Simulation summary

crystal & space group & system & theory & remark & result \\
\hline
Rb2CaZn2Se4 & C2/m & (010) surface, 6.2 Å film & PBEsol & - & surface formation energy 0.56 J m-2 \\
Br5Na2Tl3 & - & (100) film, thickness ≈ 13 Å, indices referred to the ordered cell, Cs substituted for the outermost Tl & r2SCAN & - & IP 4.88 eV \\
YAgZrS4 & Imma & Se substituting for S (next to 1 Ag, 2 Y and 1 Zr), 1 in 16 & r2SCAN & - & lattice parameter a 7.633 Å; unit-cell parameter b 7.924 Å; lattice parameter c 11.04 Å; average nearest-neighbor distance at the 4-coordinate dopant site 2.736 Å; relative change in volume per atom 0.761 % \\
In2S2Se & R-3m & sheet, 1 layer & LDA & doubtful: it includes the strain energy of another functional's geometry & enthalpy of formation -0.59 eV/atom \\
NiPt5 & - & (010) film, thickness ≈ 12 Å, Cu substituted for the outermost Pt & PBEsol & - & vacuum work function 4.52 eV \\
CoNbP & Pnma, no. 62 & - & PET-MAD-S 1.6 (machine-learned potential) & - & mean atomic volume 12.7 Å^3/atom \\
Cl3Li6N & P-3m1, no. 164 & - & HSE06 & - & calculated direct band gap 3.341 eV \\
CCrN3W3 & P3m1, no. 156 & neutral chromium antisite on the tungsten site (CrW) (site 2 of 3), 32-atom supercell & r2SCAN+rVV10 & - & density of electronic states g(E) within roughly 0.4 eV on either side of the Fermi level 0.525 states/eV per atom \\
Sn2Pt3SSe9 & P3m1 & neutral Se vacancy (site 3 of 9), 45-atom cell & r2SCAN+D3(BJ) & - & mean outward NN displacement Δr around the defect 0.021 Å; maximum host-atom displacement Δr_max 0.092 Å \\
Ru3Sc2Si3Ti & Amm2, no. 38 & - & rev-vdW-DF2 & doubtful: it includes the strain energy of another functional's geometry & enthalpy of formation -0.89 eV/atom \\
TaW6(101) surface & I4/mmm, no. 139 & film thickness 9.4 Å & PBEsol & - & density of electronic states g(E) within roughly 0.2 eV on either side of the Fermi level 0.892 states/eV per atom \\
MnHgTe2 & R-3m & (11-20) surface, 5.7 Å film & PBEsol & - & calculated bandgap energy 0.00 eV \\